{"formula": "clinopyroxene NaMnGe2O6", "xc": "r2SCAN+U", "other spins edge below the valence band top [eV]": 1.27, "other spins edge above the conduction band bottom [eV]": 1.87}
{"formula": "RbEuPO4", "sg": "Pnma", "xc": "r2SCAN", "other spins edge below the valence band top [eV]": 4.40, "other spins edge above the conduction band bottom [eV]": 0.39}